Computed values

compound	space group	case	method	remark	result
cyclo[C(CH2CH3)CH2CH2CH2CH] adsorbed on Al/Co-terminated CoAl(110)	-	-	rev-vdW-DF2	-	adsorption-induced change in zero-point energy -0.04 eV; adsorbate net charge from Bader charge analysis -0.60 e; work function change upon adsorption at one adsorbate per 0.91 nm² -1.00 eV; highest harmonic wavenumber of the adsorbate 3010 cm-1
an O vacancy holding two H in amorphous In-Zn oxide (In:Zn = 1:3)	-	mean over sites	HISS + transition-state theory with r²SCAN prefactors	a learned potential made the glass; not checked against measurements	log₁₀ Γ (Γ in s⁻¹), minimum-barrier H hop between metal sites, charge 0, T = 100 °C 4.3; log₁₀ Γ (Γ in s⁻¹), minimum-barrier H hop between metal sites, charge 0, T = 250 °C 6.9; log₁₀ Γ (Γ in s⁻¹), minimum-barrier H hop between metal sites, charge 0, T = 400 °C 8.3
hydroxylated wurtzite ZnO(0001), with 5.6 bridging OH per nm²	-	Zn atom (in C2H5O3Zn; bonded to C, and to 2 O of the surface) of the adsorbed product of the step O-ZnEt* + O3 → O-Zn(CH2CH2-OOOH)* (earlier: ZnEt2 binds at O-H and loses Et as C2H6), coverage 0.92 per nm²	HSE06 ΔSCF on r²SCAN+rVV10 geometries	its lab check passed, but had no case like this; the slab has an unscreened polarization field; the slab's own field lowers the top's lines by roughly 0.2 eV against the substrate's; its calibration, in a metal, may not carry over; the product may have lower forms	Zn 2p3/2 binding energy (referenced to the vacuum level of the adsorbate-free surface, calibrated to one measured line) 1024.92 eV
thermal atomic layer deposition of PtSi from sequential Pt(CH2CHCH2)2 and Si2H6 pulses on the silicon-terminated PtSi(011) surface (lattice parameters b < a < c)	-	doses: 10 Pa for 2 s then 100 Pa for 10 s, with 5 s purges	a mean-field microkinetic model on optB88-vdW//rev-vdW-DF2 (worse than guessing on published processes)	this model missed its lab check; growth from the precursor alone may be false; the model has no sink for the precursor's carbon, so any that stays limits growth; saturation is unsure, as dense layers rebuild the surface; no growth of PtSi, with solid C favoured; that may be false, as this functional puts deposition too far uphill; a gap in growth may be false, as a full layer can jam in the model	net Pt loading per cycle at T = 400 °C 0.019 atoms/nm²; net Si loading per cycle at T = 400 °C 0.019 atoms/nm²
Ir2Si-terminated MnP-type IrSi(101) / 7 atomic planes of N-terminated rock-salt TiN(111) / Ir2Si-terminated MnP-type IrSi(101) junction	-	listed from the bottom up, matched at 4:14:4 surface cells, strained by up to 1.5%, each crystal's close-packed rows turned from the last one's by 9° then 9°, the two leads aligned	r²SCAN	an idealized interface	interfacial separation between TiN and the underlying IrSi 1.76 Å; shortest Si-N distance across the bottom TiN/IrSi interface 1.75 Å; shortest Si-Ti distance across the bottom TiN/IrSi interface 2.78 Å; shortest Ir-N distance across the bottom TiN/IrSi interface 1.96 Å; shortest Ir-Ti distance across the bottom TiN/IrSi interface 2.80 Å
interstitial Cu in amorphous Ge2As3Se5	-	charge +1, mean over cells	HSE06 on r²SCAN geometries	not checked against measurements; a learned potential made the glass; the guest binds to a flaw of the glass in some cells	overall barrier to travel 10 Å from the most stable position 0.88 eV
amorphous Al2O3 surface at a coverage of 7.2 OH per nm²	-	Si atom (bonded to N and 3 C) of intact adsorbed SiMe3(NMe2), coverage 0.90 per nm²	r²SCAN ΔSCF on r²SCAN+rVV10 geometries	not checked against measurements; one small patch, and a learned potential made the glass; the surface is metastable, as it has a lower form	Si 2p3/2 BE shift relative to gas-phase TMSDMA (Si bonded to N and 3 C) 0.46 eV; initial-state part of the Si 2p3/2 shift (relative to Si bonded to N and 3 C in gaseous SiMe3(NMe2)) 1.24 eV; final-state (screening) part of the Si 2p3/2 shift (relative to Si bonded to N and 3 C in gaseous SiMe3(NMe2)) -0.78 eV
amorphous SiO2 with 4.1 OH per nm²	-	C atom (in a molecule with no bond to the surface; bonded to 2 H, O and C; C-O 1.44 Å, C-C 1.51 Å) of intact adsorbed (3-aminopropyl)triethoxysilane, coverage 0.69 per nm²	r²SCAN ΔSCF on r²SCAN+rVV10 geometries	its lab check passed, but had no case like this; one small patch, and a learned potential made the glass; the surface is metastable, as it has a lower form	C 1s binding energy (referenced to the vacuum level of the adsorbate-free surface, calibrated to one measured line) 291.91 eV
titanium disilicide (TiSi2)	Fddd, orthorhombic	free-standing (010) slab, 1.85 nm thick,, with a the shortest axis and c the longest, 27 atomic layers, both faces Si-terminated and cut 0.72 Å above the next Ti layer, 300 K, current along [100]	r²SCAN	not checked against measurements	conductance per unit width in the ballistic limit (Fermi energy shifted by -0.2 eV) 14.8 G₀/nm; conductance per unit width in the ballistic limit (Fermi energy shifted by -0.1 eV) 14.0 G₀/nm; conductance per unit width in the ballistic limit (Fermi energy shifted by +0.1 eV) 11.6 G₀/nm; conductance per unit width in the ballistic limit (Fermi energy shifted by +0.2 eV) 10.8 G₀/nm
F on O's site in amorphous In-Ga-Zn oxide (In:Ga:Zn = 2:2:1)	-	at an O site originally bonded to Ga at 1.87 Å, Ga at 1.90 Å, In at 2.33 Å, Fermi level at the conduction band minimum, against ½F2 and ½O2	r²SCAN	a learned potential made the glass; not checked against measurements; one site in one model; in a larger cell the conduction band may take its electrons	formation energy of the defect in the -1 charge state 1.40 eV
hexagonal lanthana	-	substitutional zirconium on the lanthanum site (ZrLa), net spin 0 μB at charge +1 and 1 μB at charge 0, in a metastable form at charge +1	HISS	from an extrapolated curve; such values missed their lab check	reorganization energy in charge state 0, from the optimized geometry of charge state +1 1.08 eV; Huang–Rhys S of the final charge state 0 after a vertical transition at the geometry of charge state +1 31
TaN(001)/a-HfO2/TaN(001) MIM structure with 4.8 added oxygen atoms per nm²	-	Ta atom (bonded to 5 N at 2.22 to 2.29 Å; 4.5 Å into the electrode from the electrode's outer plane) in a stack	r²SCAN	one small model of the interface; the stack has a lower, rebuilt form	Bader charge on Ta in the ground state 1.46 e
the gas-phase dissociative electron attachment e⁻ + i-C3F7CN → CF3CFCN + CF3⁻	-	parent molecule: heptafluoroisobutyronitrile	r²SCAN-D4//ωB97X-D3(BJ)	not checked against measurements	thermochemical reaction threshold ΔE(0 K) 1.49 eV
amorphous InGaZnO4	-	O atom (bonded to 3 In and 1 Zn; 3.51 Å from the defect) at an O vacancy holding two H (charge 0; as two H on metals; the missing O was bonded to 1 In and 2 Ga; nearest metals Ga at 2.0 Å, Ga at 2.0 Å, In at 2.4 Å, Zn at 2.9 Å and Zn at 3.0 Å)	r²SCAN	not checked against measurements; a learned potential made the glass; with the core hole its sign may differ	O 1s binding energy shift without final-state effects, relative to the O average in the defect-free film -0.17 eV; initial-state O 1s core-level binding energy shift relative to the same atom in the defect-free structure 0.11 eV
F⁻ attack on a ZrF3-OZr(OH)3 cluster representing ZrO2 with Zr–O bond rupture in aqueous medium	-	3 further explicit waters, etchant at 1 mol/L, an alternative to the lowest path found, a path on which the metal first binds the new group	PBE0-D3(BJ)/SMD//B3LYP-D4	this method missed its lab check; the metal has fewer neighbors than in many solids, so may react far more easily than its film; the metal may hold too few waters; ωB97M-V's barriers on metals are below measured ones; forms with a further bridge, which can be much lower, were left out	ΔG‡(25 °C, largest rise from reactants or any earlier minimum) 62.8 kJ mol⁻¹
reaction Co(acac)2(g) + 11 H2(g) → Co(s) + 2 CH3CHCH2(g) + 4 CH4(g) + 4 H2O(g)	-	acac: acetylacetonate	r²SCAN+rVV10//rev-vdW-DF2	this method missed its lab check, putting depositions too far uphill	ZPE-uncorrected reaction energy (electronic energies only) -6.04 eV; free energy of reaction, ΔGr, at 200 °C and a partial pressure of 1 bar for each gas -4.33 eV; free energy of reaction, ΔGr, at 300 °C and a partial pressure of 1 bar for each gas -4.30 eV; free energy of reaction, ΔGr, at 400 °C and a partial pressure of 1 bar for each gas -4.24 eV